Simulation summary

1. atomic H adsorbed on TiN(111), with a full layer of O in the places of the next N, coverage 1.08 per nm²: rev-vdW-DF2 (remark: an idealized termination) shortest bond length between an H atom of the adsorbate and an O atom of the surface 0.97 Å